Computed values

Within r²SCAN+rVV10, a cubic CsF(100)/monoclinic MgWO4(010) stack is found to have a work per unit area to separate the interface into two free surfaces of 0.53 J m-2, a shortest interatomic distance across the interface of 1.91 Å and an interface dipole potential of -1.80 eV. C2/m TaSb2(10-1) on Pnnm RuAs2(010) was studied in r²SCAN+rVV10 with HSE06 band edges (remark: this method failed a lab check: a barrier's change between two metals on one substrate), where its n-SBH equals 0.05 eV and its p-SBH equals 0.95 eV. a cubic AlAs(100)/stannite-type Cu2CdSnTe4(001) stack was studied in r²SCAN+rVV10, where its work per unit area to separate the interface into two free surfaces equals 0.62 J m-2, its shortest interatomic distance across the interface equals 2.36 Å and its interface dipole potential equals 0.61 eV. rutile-type RuO2(100)/tetragonal WO3(001) was studied in r²SCAN+rVV10 with HSE06 band edges (remark: this method failed a lab check: a barrier's change between two metals on one substrate), where its n-SBH equals -0.21 eV and its p-SBH equals 1.88 eV. Within r²SCAN+rVV10, TiN(001) on Si3N4(0001) (α-silicon nitride structure) (remark: this method failed its lab check) is found to have a reversible work per unit area to separate the interface into two free surfaces of 1.95 J m-2, a min(W_sep, 2γ_metal) of 1.95 J m-2 and a wetting angle θ of 85 °. ZrSSe on WS2 was studied in r²SCAN+rVV10 with HSE06 band edges (remark: this method failed a lab check: barrier for holes), where its VBM of WS2 relative to ZrSSe equals 0.442 eV. Within r²SCAN+rVV10, the Ce(001)–HfC(001) interface is found to have a reversible work per unit area to separate the interface into two free surfaces of 2.68 J m-2, a min(W_sep, 2γ_metal) of 2.68 J m-2, a wetting angle θ of 33 ° and a film–substrate separation of 2.47 Å. Within r²SCAN+rVV10, the Pt(001)–TiO2-terminated BaTiO3(001) interface is found to have a film–substrate separation of 2.10 Å.